Calculated properties

Sc3Mg2Ni3 (space group P6_3/mcm) | r2SCAN | mean Bader basin volume (Sc) 13.2 Å³ | mean Bader basin volume (Mg) 6.0 Å³ | mean Bader basin volume (Ni) 28.8 Å³
GaRuF6 (space group R-3) | r2SCAN | electron density of states mass 26 m_e | effective density of conduction states at 300 K 3.4e+21 per cm³ | distance to the next conduction band of its spin 1.25 eV | distance to the conduction bottom of the other spin 1.00 eV | hole mass 18 m_e | hole density of states mass 27 m_e
ScMgZrZn (space group F-43m) | r2SCAN | volume 20.1 Å³ per atom
CoMnFeS4 (space group P4_122) | r2SCAN | resistivity times mean free path along worst axis 39.0 ×10⁻¹⁶ Ω m² | spin polarisation of current 68 %
Ba8IrAu2 (space group C2/m) | r2SCAN | shear modulus 7.5 GPa | Young's modulus 19.5 GPa | Poisson ratio 0.30 | density 5.08 g/cm³ | hydrostatic bulk modulus 16.2 GPa | universal anisotropy index 0.27
MnP2O8 (space group C2/c) | HSE06 | sizes of the largest moments within atomic spheres (Mn) 2.56 μB
Ca4Ir8As7 (space group P2_1/m) | r2SCAN | plasma frequency 2.11 eV | rms Fermi velocity 2.66 ×10⁵ m/s | resistivity times mean free path 32.5 ×10⁻¹⁶ Ω m² | lowest plasma frequency 1.24 eV | highest plasma frequency 2.89 eV | resistivity times mean free path along best axis 19.2 ×10⁻¹⁶ Ω m²
CaLaNi4Ge4 (space group P4/mmm) | r2SCAN | unscreened plasma energy of free electrons 4.54 eV | least unscreened plasma energy over polarisations 4.48 eV | lowest plasmon 15.17 eV | sunlight absorbed by an opaque piece 44 % | daylight through a 10 nm film 38 % | width of hyperbolic range 0.00 eV
Sr3Sb5 (space group P-1) | r2SCAN+rVV10 | mean Bader basin volume (Sr) 21.0 Å³ | mean Bader basin volume (Sb) 40.3 Å³
CsNaPtAs2 (space group Cmcm) | r2SCAN+rVV10 | energy above hull 38 meV/atom | cohesive energy 3.43 eV/atom | density 6.25 g/cm³ | formation energy with spin-orbit coupling -0.582 eV/atom
SrZnIn2 (space group Cmcm) | r2SCAN | colour CIELAB (L*) 79 | colour CIELAB (a*) -1 | colour CIELAB (b*) 1 | colour CIELAB (C*) 2
CaZnOS (calcium zinc oxysulfide) (space group Cmc2_1) | r2SCAN | bulk modulus 78 GPa
TiZn15 (space group P-6m2) | r2SCAN | colour CIELAB (L*) 88 | colour CIELAB (a*) -1 | colour CIELAB (b*) 0.00 | colour CIELAB (C*) 1
Sr3(AsO4)2 (space group P21/c) | r2SCAN shifted to the HSE06 gap | onset of direct absorption at 1 per μm 6.23 eV | calculated onset above band gap 0.49 eV | onset of direct absorption at 10 per μm 6.84 eV | direct absorption at 589 nm 0.00 per μm | efficiency of an ideal solar cell 0.5 μm thick by direct absorption 0.0 %
Ca2Bi2O7 (space group Imma) | r2SCAN | elastic constant (C44) 73.4 GPa | elastic constant (C55) 62.5 GPa | elastic constant (C66) 74.4 GPa
KCo(HCO2)3 (space group P6322) | r2SCAN+U | quadrupole coupling size (Co) 100 MHz | highest NQR line (Co) 21.5 MHz | field gradient Vzz (H) 2.55 ×10²¹ V/m² | field gradient's asymmetry (H) 0.03 | quadrupole coupling size (H) 0.176 MHz | highest NQR line (H) 0.133 MHz
Na2AgNpO6 (space group C2/m) | r2SCAN (remark: Its Ag is formally divalent, but has no moment here. Opposed spins weren't tried, and may lie lower and have a far wider gap, so this state and its values may be false) | formation energy -1.84 eV per atom
PuZrB4 (space group P6/mmm) | r2SCAN | electrons per atom (filled shells, B 2p) 2.4 | band centre from the Fermi level (filled shells, B 2p) -3.67 eV
NiPuF6 (space group R-3) | r2SCAN+U shifted to the HSE06 gap | onset of direct absorption at 1 per μm 3.82 eV | calculated onset above band gap 0.25 eV | onset of direct absorption at 10 per μm 5.16 eV | direct absorption at 589 nm 0.00 per μm | efficiency of an ideal solar cell 0.5 μm thick by direct absorption 0.2 %
HfTi3Sb2 (space group I4mm) | r2SCAN | permittivity at 633 nm (ε1) -1.1 | permittivity at 633 nm (ε2) 15
Pd7Ge (space group Fm-3m) | r2SCAN | bulk modulus 183 GPa
C7H7Cl2CuNO (space group P-1) | HSE06 | sizes of the largest moments within atomic spheres (Cu) 0.70 μB
Li2BaSe2 (space group I4/mmm) | r2SCAN | mean electron effective mass 0.58 electron masses
AcInTe2 (space group R-3m) | HSE06 | calculated least direct gap 1.64 eV | calculated band gap with spin-orbit coupling 0.95 eV | calculated least direct gap with spin-orbit coupling 1.55 eV